[PBEsol ΔSCF on r2SCAN+rVV10 geometries] bare monoclinic ZrO2(-111), surface Zr atom (bonded to 6 O, and to N of the adsorbate; 0.9 Å below the adsorbate-free surface's top heavy atom; one of 2 alike) beside intact adsorbed Hf(NMe2)4, coverage 0.75 per nm² (remark: its lab check passed, but had no case like this; its calibration, in a metal, may not carry over; less sure for a transition metal in a compound): Zr 3d5/2 core-level binding energy (CLBE, from the surface's pre-adsorption vacuum level, aligned to one measured peak) = 186.14 eV